Computed values

| compound | system | functional | remark | ¹⁷O quadrupolar coupling constant C_Q [MHz] | quadrupole asymmetry parameter η |
|---|---|---|---|---|---|
| InGaZnO4 in a low-density amorphous state at 5.53 g/cm³ | O atom (bonded to 1 In, 1 Ga and 1 Zn; 3.05 Å from the defect) at interstitial H (charge -1; as H on metal; nearest metals In at 1.9 Å, In at 2.3 Å, Ga at 3.2 Å, In at 3.2 Å and In at 3.3 Å) | DFT (r2SCAN) | such values missed their lab check; a learned potential made the glass; usually not the lowest form at this charge | 5.18 | 0.41 |